Simulation summary

Formula; Symmetry; Theory; N(E) within ~0.2 eV of E_F [states/eV per atom]; ⟨v_F⟩ [10⁵ m/s]; Direction-averaged ω_p [eV]; Free-carrier plasma energy in the ab plane [eV]; Drude plasma frequency for light polarized along c [eV]; Orientation-averaged ρλ product [10⁻¹⁶ Ω m²]
tetragonal ordered Ta₀.₅Nb₀.₅W₀.₅Mo₀.₅; P4mm, tetragonal; r2SCAN meta-GGA; 0.640; 6.927; 7.802; 7.849; 7.708; 7.218